compound; space group; system; functional; remark; result
baddeleyite (zirconium dioxide); -; molybdenum at the zirconium position, charge +1, spin 1/2, about C1 symmetry, nucleus: Zr with 7 O at 2.05 to 2.27 Å, 3.43 Å from the atom with the most spin; r2SCAN on HSE06 geometries; "hardly checked against measurements for such a metal; the isotropic part is numerically unsure by about 3 MHz; the isotropic part lacks core polarization; in a test radical the isotropic part was over 25% off the all-electron value"; isotropic hyperfine parameter a for zirconium-91 -14.8 MHz
Ga DB (As_2O back-bonded) near Al2O3/In0.5Ga0.5As(001) with cation termination; -; 0.5 Å into the In0.5Ga0.5As from interface 1, the upper cation-terminated (001) face of In0.5Ga0.5As against Al2O3, total charge 0, reaction: among the atoms of Ga• + NH3, a step that breaks N-H and forms Ga-H and Al-O; r2SCAN + transition-state theory with a kT/h prefactor; "one path at one site in one model; a more direct path may be much lower; not checked against measurements"; "log10 k_f (k_f in s⁻¹, ZPE-corrected) at 125 °C -4.5; log10 k_f (k_f in s⁻¹, ZPE-corrected) at 400 °C 2.8"
monoclinic gallium(III) oxide; -; defect pair of titanium at the gallium position and an oxygen vacancy, CN(Ga site) = 6 O at 2.00 Å on average, CN(O site) = 3 Ga at 1.87 Å on average, total moment 1 μ_B in the +2 charge state and 0 μ_B in the +1 charge state, using the metastable structure of the +2 charge state; HISS; "one charge is never the lowest (negative U); the pair isn't bound at some charges; such values missed their lab check"; "vertical transition energy for radiative electron capture, initial charge state +2 1.49 eV; vertical optical ionization energy, electron to the conduction band, initial charge state +1 4.49 eV"
alpha-quartz germania; -; magnesium at the germanium position, spin-polarized, total moment 0 μB at charge state 0 and 1 μB at charge state -1, not the lowest-energy structure but a metastable one at charge state 0; r2SCAN; "it has rearranged away from the named sites; a lower electronic state was found; one vibration describes it poorly; such values missed their lab check"; "S_HR in charge state 0, from the geometry of charge state -1 19; energy of the effective phonon mode at charge 0, 1D configuration coordinate for the 0/-1 transition 38 meV; energy of the effective phonon mode at charge -1, 1D configuration coordinate for the 0/-1 transition 19 meV"
bare tetragonal SrTiO3(001), SrO-ended; -; ordered monolayer of the phosphonic acid C8H19O3P (R-PO(OH)2 → RPO3H* + H*, R = octyl, H* on a surface anion), surface density 3.3 molecules per nm², 1 in each cell; BEEF-vdW on rev-vdW-DF2 geometries; not checked against measurements; average reaction energy per adsorbate (uncoated surface and gas as reference, negative = favourable) -3.23 eV
gas-phase ligand exchange between WF6 and Ga(CH3)3 to form W(CH3)F5 and Ga(CH3)2F; -; -; r2SCAN-D4//ωB97X-D3(BJ) (ωB97X-V for some structures); "not checked against measurements; the saddle lies below the separated products"; 298 K activation enthalpy for the singlet channel measured from the separated-reactant asymptote 40.0 kJ/mol
interstitial Co in amorphous HfAl2O5; -; charge state +3, ground-state site in each structural model, averaged over models; r2SCAN; "this method missed its lab check; a learned potential made the glass"; distance from Co to its nearest neighbor 1.81 Å
reaction IrO(Cp)* → Ir(Cp)* + O* on Ir(100); -; -; rev-vdW-DF2; "this method missed its lab check; an adsorbate's ring lies on the surface, and has nearly left its metal"; E_a from the adsorbed reactant 0.60 eV
B1 lead(II) sulfide; -; phosphorus interstitial defect, Δμ_i = 0 for all elements, relative to the elemental phases; r2SCAN+rVV10 with HSE06 band edges; "a lower state may be missing; not checked against measurements"; "energy of defect formation with the Fermi level at the gap centre 2.56 eV; most stable charge state with the Fermi level at midgap -1 e"
hexagonal vanadium disilicide; P6222; helium interstitial defect, He dissolved from He gas into its most stable position, adjacent to 1 V and 2 Si; r2SCAN; not checked against measurements; "solution energy E_sol excluding zero-point energy 5.23 eV; dissolution energy including zero-point vibrational energy 5.35 eV"
gaseous ScCp2H; -; name: bis(cyclopentadienyl)hydridoscandium; binary-encounter-Bethe (BEB) theory on G0W0 levels//ωB97X-D3(BJ); not checked against measurements; "total ionization cross section at an incident electron energy of 10 eV 1.01 Å²; total ionization cross section at an incident electron energy of 12 eV 2.84 Å²; total ionization cross section at an incident electron energy of 15 eV 6.15 Å²; total ionization cross section at an incident electron energy of 20 eV 12.2 Å²; total ionization cross section at an incident electron energy of 30 eV 20.8 Å²; total ionization cross section at an incident electron energy of 50 eV 27.4 Å²"
TiN; Fm-3m; cleavage through a sheet of Mo on Ti sites in the (100) plane, 2.79 Mo per nm² or 1 per 4 primitive cells of the plane, neutral cell, cut between atomic planes 2.12 Å apart, with Ti and N outermost on both sides; RPBE on rescaled r2SCAN geometries; not checked against measurements; "change in work of separation per Mo solute atom vs. the undoped crystal, without surface relaxation 0.15 eV; critical stress σ_c for rigid cleavage, estimated at the r²SCAN peak-stress opening 28.3 GPa; relative change in cohesive strength vs. the pure crystal (estimated at the r2SCAN peak-stress separation) 5.0 %"